Calculated properties

GeSb2SeTe3, sheet, +2.4% biaxial strain in its plane by PW91 (remark: doubtful) → electron affinity 5.1 eV
trigonal ZnPbNCl [P3m1, #156], under biaxial strain of +1.5% in the (0001) plane by rev-vdW-DF2 → mean electron mass 0.37 electron masses
CsCl-type RuSi [Pm-3m], on the lattice of RuAl by DFT-PBEsol (remark: without LO-TO splitting) → top optical phonon 176 cm⁻¹
monoclinic PdCs₂I₂F₄ [C2/m, #12], [010] axis strained uniaxially by -1% by DFT-PBEsol (remark: doubtful) → mean electron mass 0.20 electron masses